Cu3Au-type Ni₃In by r2SCAN → density of states within about 0.4 eV of the Fermi energy 0.743 states/eV per atom, near-E_F spin polarization -52.40 %, maximum atom-resolved spin moment 0.340 μB
purple plague (AuAl₂), Pb(Au) defect, 1 in 16 by r2SCAN (remark: doubtful) → density of states within about 0.4 eV of the Fermi energy 0.281 states/eV per atom
Nb15Rh (space group Pm-3m) by HSE06 → density of states within about 0.4 eV of the Fermi energy 0.965 states/eV per atom
Ba₃Ti₂O₆ (space group I4/mmm), Sn(Ti) defect, 1 in 6 by vdW-DF2 (remark: doubtful: the average over energy may be far from the value at the Fermi level itself, and can even change the other way) → density of states within about 0.4 eV of the Fermi energy 0.406 states/eV per atom
Hf3NbO (space group R-3m) by r2SCAN → density of states within about 0.4 eV of the Fermi energy 0.573 states/eV per atom
V₂WMoSi₈ (space group P2/m), Ti(V) defect (site 2 of 2), 1 in 4 by HSE06 → density of states within about 0.4 eV of the Fermi energy 0.257 states/eV per atom
Y₃RhAl₃Sn₂ (space group P31m) by PBEsol → density of states within about 0.4 eV of the Fermi energy 0.344 states/eV per atom
LaIr₂Ga₂ (space group I4/mmm) by r2SCAN+SOC → density of states within about 0.4 eV of the Fermi energy 0.442 states/eV per atom
Nb₂AuC (space group Cmcm) by r2SCAN+D3(BJ)+SOC → density of states within about 0.4 eV of the Fermi energy 0.509 states/eV per atom
Ga2Al2N3As (space group P1), neutral Al-on-As antisite (next to 1 Al and 3 Ga), 32-atom cell by SCAN+rVV10 → density of states within about 0.4 eV of the Fermi energy 0.103 states/eV per atom
Pd₂Ag₇ (space group P3̄1m) by SG4 (remark: doubtful) → density of states within about 0.4 eV of the Fermi energy 0.362 states/eV per atom
V₂Pt₃Se₅Te₅ (space group P1), Ptᵢ⁰ defect, 30-atom cell by r2SCAN+D3(BJ) → density of states within about 0.4 eV of the Fermi energy 0.329 states/eV per atom, near-E_F spin polarization 28.96 %, total magnetization of the cell 5.93 μB, maximum atom-resolved spin moment 1.632 μB
ZrGaAl2 (space group P4/mmm), neutral Zr interstitial, 32-atom cell by LAK → density of states within about 0.4 eV of the Fermi energy 0.413 states/eV per atom
ScPtIn₂ (space group Cmcm), Ga(In) defect, 1 in 16 by HSE06 → density of states within about 0.4 eV of the Fermi energy 0.330 states/eV per atom
TaRu₃ (space group R3̄m) by PBEsol → density of states within about 0.4 eV of the Fermi energy 1.082 states/eV per atom
Ba6Pt2PdAu (space group R3), Mn substituting for Pt (site 1 of 2), 1 in 6 by WC → density of states within about 0.4 eV of the Fermi energy 0.669 states/eV per atom, near-E_F spin polarization -15.35 %, total magnetization of the cell 4.462 μB, maximum atom-resolved spin moment 4.424 μB
YPd₃Al₂ (space group P6₃/mmc) by HSE06 → density of states within about 0.4 eV of the Fermi energy 0.341 states/eV per atom
Fe4Ir2GaGe (space group P-4m2) by PBEsol → density of states within about 0.4 eV of the Fermi energy 0.627 states/eV per atom, near-E_F spin polarization -16.51 %, maximum atom-resolved spin moment 2.816 μB
HfNiSi2 (space group P21/m) by PBEsol → density of states within about 0.4 eV of the Fermi energy 0.241 states/eV per atom
Be12Nb (space group I4/mmm), neutral Be vacancy (12-fold site), 52-atom cell by BLYP → density of states within about 0.4 eV of the Fermi energy 0.203 states/eV per atom
Sc₂Co₂GeSi (space group P4mm) by r2SCAN+rVV10 → density of states within about 0.4 eV of the Fermi energy 0.600 states/eV per atom
La4Sb3Bi (space group I4/mmm), Si substituting for Sb (site 2 of 2), 1 in 12 by r2SCAN+SOC → density of states within about 0.4 eV of the Fermi energy 0.295 states/eV per atom
Sc₃CoCu₂ (space group Cmmm) by PBEsol → density of states within about 0.4 eV of the Fermi energy 0.705 states/eV per atom, near-E_F spin polarization 0.36 %, G_H 42.43 GPa, Hill-averaged Young's modulus 112.4 GPa, maximum atom-resolved spin moment 0.279 μB, Hill-averaged Poisson ratio 0.325
Ba₂TiFeO₆ (space group Fm3̄m), V(Fe)⁰ defect, 40-atom cell by HSE06 → density of states within about 0.4 eV of the Fermi energy 0.114 states/eV per atom, near-E_F spin polarization 99.39 %, total magnetization of the cell 8 μB, maximum atom-resolved spin moment 3.117 μB